Simulation summary

At the r2SCAN+rVV10 level, a (0 1 1)-oriented NbI2Cl2 surface (Immm) shows a surface energy of 0.1 J/m².
According to r2SCAN+rVV10, a (1 3 -3)-oriented InHg8 surface (C2/m) (remark: perhaps lowered by a distortion) has a surface energy of 0.5 J/m².
At the PBEsol level, a (1 0 1)-oriented Mo7Zr surface (P4/mmm) shows a surface energy of 3.1 J/m².
At the r²SCAN level, a (1 1 0)-oriented Sn2Ga3Ca3O12 surface (Ia-3d) shows a surface energy of 1.1 J/m².
According to r2SCAN+rVV10, a (0 1 0)-oriented ZrBiO4 surface (P-1) has a surface energy of 1.0 J/m².
At the r²SCAN level, a (11-20)-oriented HfMgO3 surface (R3c) (another cut) shows a surface energy of 1.8 J/m².
At the r2SCAN+U level, a (0 0 1)-oriented Ti7MnSr6Ba2O24 surface (Cmm2) (remark: perhaps lowered by a distortion) shows a surface energy of 1.5 J/m².
According to r2SCAN+rVV10, the (011) surface of TlIn2GaSe4 (I222) has a surface energy of 0.3 J/m².
At the r²SCAN level, a (0001)-oriented TaFeMn2O6 surface (R3) shows a surface energy of 0.9 J/m².
According to r²SCAN, a (2 2 1)-oriented In3Ho surface (Pm-3m) has a surface energy of 0.9 J/m².
According to r²SCAN, the (100) surface of MoPt3 (Pmmn) has a surface energy of 2.0 J/m².
At the r²SCAN level, a (2 1 0)-oriented KH surface (Fm-3m) shows a surface energy of 0.3 J/m².
At the r²SCAN level, a (0001)-oriented YLi3S3 surface (R-3) shows a surface energy of 0.4 J/m².
At the r²SCAN level, a (0 0 1)-oriented Zn2HgMgS4 surface (I-4) shows a surface energy of 0.7 J/m².
At the r2SCAN+rVV10 level, a (0 1 0)-oriented HgAg2GeTeS3 surface (P1) (remark: perhaps lowered by a distortion) shows a surface energy of 0.4 J/m².
According to r²SCAN, a (1 1 0)-oriented TaFeSr2O6 surface (P21/c) has a surface energy of 1.3 J/m².
At the r²SCAN level, a (1 1 6)-oriented SnBe2GeP4 surface (I-4) shows a surface energy of 1.1 J/m².
At the r²SCAN level, a (2 0 1)-oriented Ti2NaO4 surface (Pnma) shows a surface energy of 1.1 J/m².
At the r²SCAN level, the (11-1) surface of Gd2SiO5 (C2/c) shows a surface energy of 1.1 J/m².
At the r2SCAN+rVV10 level, a (0001)-oriented Al2FeSe4 surface (P-3m1) shows a surface energy of 0.1 J/m².
At the r²SCAN level, a (10-13)-oriented wurtsalt ZrZnN2 surface (remark: may be polar) shows a surface energy of 1.6 J/m².
According to r2SCAN+rVV10, the (100) surface of Hg4Se3S (Pmn21) (remark: perhaps lowered by a distortion) has a surface energy of 0.3 J/m².
According to r²SCAN, a (0 1 1)-oriented double perovskite OsNd2LiO6 surface has a surface energy of 1.1 J/m².
According to r2SCAN+rVV10, a (11-21)-oriented ZnKAs surface (P-6m2) has a surface energy of 0.6 J/m².